Calculated properties

According to RPBE ΔSCF on r²SCAN+rVV10 geometries, a surface Ti atom (bonded to 3 O, and to N of the adsorbate; 0.6 Å above the adsorbate-free surface's top heavy atom) beside adsorbed atomic N on (111)-oriented TiN with O on every N site of the next growth layer and H attached to one of every three such O atoms (coverage 1.08 × 10¹⁴ cm⁻²) (remark: its lab check passed, but had no case like this; an idealized termination; a bond of the surface opens) has a Ti 2p3/2 chemical shift referenced to the substrate's own Ti 2p3/2 line of 0.97 eV.

At the LDA level, w-Al₀.₇₅Sc₀.₂₅N:Ga with Ga at 8.33% of cation sites ((0001) layer biaxially strained by +3%, one quasi-random Al₃₂Sc₁₂Ga₄N₄₈ structure, one polar domain) (remark: the same calculation in r2SCAN+rVV10 missed its lab check) shows an effective thin-film piezoelectric coefficient d33,f (substrate-clamped, along the surface normal) of 21.03 pm/V.

At the ωB97X-D3(BJ) level, gaseous S2F2⁻ (doublet, anion of: disulfur difluoride) shows an ω_harm (mode 1 of 6, numbered by increasing wavenumber) of 76 cm^-1, an ω_harm (mode 2 of 6, numbered by increasing wavenumber) of 108 cm^-1, an ω_harm (mode 3 of 6, numbered by increasing wavenumber) of 262 cm^-1, an ω_harm (mode 4 of 6, numbered by increasing wavenumber) of 280 cm^-1, an ω_harm (mode 5 of 6, numbered by increasing wavenumber) of 571 cm^-1 and an ω_harm (mode 6 of 6, numbered by increasing wavenumber) of 586 cm^-1.

According to ωB97M-V/C-PCM//B3LYP-D4, the aqueous cleavage of the Si-O bond of Si(CH3)(OH)2-OSiH3 (a cluster model of a low-k organosilicate) by water (helped by H2PO4⁻) (1 M etchant, 3 more waters treated explicitly, associative channel) (remark: this method missed its lab check) has a Gibbs free energy barrier at 25 °C (largest rise from the reactants or any preceding minimum) of 76.9 kJ mol⁻¹ and a log10(k_Eyring/s⁻¹) per bond at 25 °C with 1 mol/L etchant of -0.7.

At the LAK on r²SCAN geometries level, an In atom (bonded to 6 O; 2.95 Å from the defect) at interstitial H (charge -1; as a hydroxyl; nearest metals In at 2.5 Å, Zn at 2.6 Å, In at 2.7 Å, In at 2.9 Å and In at 2.9 Å) in amorphous In-Zn oxide (In:Zn = 2:1) (remark: such values missed their lab check, which had only other elements; a learned potential made the glass; it may ionize in a larger cell; metals trap two of the electrons, and in HSE06 such forms are almost never as stable as charge +1; includes a lasting rearrangement of the glass; the sign means little, as η is near 1) shows a C_Q(¹¹⁵In) of 150 MHz.

According to PBEsol, Oᵢ migration in gallium antimonide (GaSb) (path: the lowest for long-range travel, charge 0) (remark: not checked against measurements) has a ΔP_min, lowest principal value of the transition-state elastic dipole tensor less the orientational average of the ground-state one (P > 0 for expansion) of -1.6 eV, an intermediate principal value of the saddle-point elastic dipole tensor relative to the orientation-averaged ground state (positive = expansive) of 0.8 eV and a largest principal value of the saddle-point elastic dipole tensor relative to the orientationally averaged ground-state dipole tensor (positive for lattice expansion) of 1.8 eV.

At the r2SCAN level, the all-(111) fcc Rh/rock-salt TiN/fcc Rh junction with 7 atomic planes of Ti-terminated TiN (bottom-to-top order, 9:7:9 commensurate interface supercell (surface cells per layer), max. strain 1.2%, layer-to-layer twist of close-packed rows 19°, then 19°, top electrode twinned with respect to the bottom one) (remark: an idealized interface) shows a net Bader charge per unit area of the lower Rh of -7.8 e/nm², a net Bader charge per unit area of the TiN of 15.6 e/nm² and an upper rhodium net Bader charge per unit area of -7.8 e/nm².

At the DD-r²SCAN level, B on C's site next to N on C's site in 4H-SiC (P63mc) (in its lowest form at each charge) (remark: not checked against measurements) shows a lowest principal value of the defect elastic dipole, q = +1, Fermi energy at the valence-band maximum (expansion positive) of -2.2 eV, an elastic dipole tensor, middle principal component, q = +1, EF at VBM, positive if the defect expands the lattice of 2.8 eV and a P1 in the +1 charge state for EF = Ev (elastic dipole principal values ordered P1 ≥ P2 ≥ P3, positive for dilatation of the crystal) of 7.8 eV.